Crystal; Space group; System; Theory; Remark; Result; lab value
ordered AlSe0.75S0.25; P3m1; -1.5% biaxial strain in the (0001) plane; revPBE+D3(BJ); -; "hole effective mass (harmonic mean over directions) 0.439 mₑ; E(ε) − E(0) 4.443 meV per atom; mean in-plane stress σ_∥ (positive = tensile) -1.938 GPa"; -
lanthanum lutetium aluminum oxide (LaLuAl2O6); I-42m; +3.6% uniaxial strain along [001], other dimensions held; GGA-PBEsol; -; hole effective mass (harmonic mean over directions) 0.935 mₑ; -
antifluorite Li2Te; Fm-3m; at 1 GPa; r2SCAN+D3(BJ); -; hole effective mass (harmonic mean over directions) 0.474 mₑ; -
BiSbTe3; -; two-dimensional structure; TPSS; -; hole effective mass (harmonic mean over directions) 0.506 mₑ; -
rutile MgF2; P42/mnm; -0.8% uniaxial strain along [110]; r²SCAN; -; hole effective mass (harmonic mean over directions) 3.075 mₑ; -
ordered Sn0.5Ge0.5O2; I41md; +3% biaxial strain in the (001) plane; revPBE+D3; doubtful: the gap is so narrow that the bands may be inverted; hole effective mass (harmonic mean over directions) 1.546 mₑ; -
GeBi2Sb2Te7; P-3m1; -1.2% biaxial strain in the (0001) plane; rev-vdW-DF2; -; "hole effective mass (harmonic mean over directions) 0.049 mₑ; E(ε) − E(0) 2.250 meV per atom; mean in-plane stress σ_∥ (positive = tensile) -0.861 GPa"; -
tantalum niobium vanadium oxide (TaNb2VO10); Pm; +1.5% uniaxial strain along [100], other dimensions held; r2SCAN+D3(BJ); doubtful; hole effective mass (harmonic mean over directions) 2.023 mₑ; -
SiO2; Pna21; -; SCAN; doubtful; hole effective mass (harmonic mean over directions) 2.268 mₑ; -
GeSi2N4; Pm; -2.4% biaxial strain in the (001) plane; GFN1-xTB (tight binding); -; "hole effective mass (harmonic mean over directions) 2.380 mₑ; E(ε) − E(0) 11.80 meV per atom; mean in-plane stress σ_∥ (positive = tensile) -6.788 GPa"; -
magnesium indium aluminum oxide (MgInAlO4); Imma; -2.25% biaxial strain in the (001) plane, other dimensions held; r²SCAN; -; "hole effective mass (harmonic mean over directions) 1.424 mₑ; E(ε) − E(0) 13.58 meV per atom; mean in-plane stress σ_∥ (positive = tensile) -8.795 GPa"; -
Al4PAs3; Pmm2; -; PBEsol+D3(BJ); doubtful; hole effective mass (harmonic mean over directions) 0.269 mₑ; -
beta-SnS; Cmcm; -; r2SCAN+rVV10; -; hole effective mass (harmonic mean over directions) 0.114 mₑ; SnS (orthorhombic, Pnma): hole mass 0.95 m_e (density-of-states)
K2GeO3; C2/c; -; rev-vdW-DF2; doubtful; hole effective mass (harmonic mean over directions) 3.624 mₑ; -
gallium aluminum arsenide (Ga2Al5As7); C2; C2 order with 48% unlike pairs; GGA-PBEsol; -; hole effective mass (harmonic mean over directions) 0.190 mₑ; -
gallium aluminum arsenide (Ga2AlAs3); P3m1; -; WC; -; hole effective mass (harmonic mean over directions) 0.106 mₑ; -
In2Al3N5; R3m; -1% biaxial strain in the (0001) plane; GGA-PBEsol; -; "hole effective mass (harmonic mean over directions) 0.555 mₑ; E(ε) − E(0) 2.943 meV per atom; mean in-plane stress σ_∥ (positive = tensile) -3.684 GPa"; -
beta-Si3N4; P63/m; +2% biaxial strain in the (10-10) plane, other dimensions held; GFN1-xTB (tight binding); -; "hole effective mass (harmonic mean over directions) 1.704 mₑ; E(ε) − E(0) 12.54 meV per atom; mean in-plane stress σ_∥ (positive = tensile) 8.506 GPa"; -
NaSbF6; Fm-3m; -; GLLB-SC; doubtful: the pseudopotential, basis or grid may have caused an error; hole effective mass (harmonic mean over directions) 8.288 mₑ; -
scandium gallium yttrium nitride (Sc2GaYN4); Imm2; -; GGA-PBE; -; hole effective mass (harmonic mean over directions) 0.369 mₑ; -
ordered Sn0.25Si0.75C; P-43m; -0.8% uniaxial strain along [111]; DFT-LDA; -; "hole effective mass (harmonic mean over directions) 0.622 mₑ; E(ε) − E(0) 0.990 meV per atom; stress along the uniaxial loading direction (positive for tension) -3.616 GPa"; -
ZrTiO4; Pmma; -1.5% uniaxial strain along [010]; GGA-PBEsol; -; "hole effective mass (harmonic mean over directions) 1.803 mₑ; E(ε) − E(0) 2.174 meV per atom; stress along the uniaxial loading direction (positive for tension) -3.498 GPa"; -
NaLaHf2O6; P4/mmm; at 3 GPa; GGA-PBE; doubtful; hole effective mass (harmonic mean over directions) 1.661 mₑ; -
lanthanum yttrium oxide (LaYO3); C2/m; -2% biaxial strain in the (001) plane; GGA-PBEsol; -; "hole effective mass (harmonic mean over directions) 1.859 mₑ; E(ε) − E(0) 10.54 meV per atom; mean in-plane stress σ_∥ (positive = tensile) -5.640 GPa"; -